DFT results

Within HSE, Zn adatom on free-standing monolayer 2H-WSe2 (remark: not checked against measurements) is found to have a neutral formation energy referenced to hcp Zn of 1.15 eV.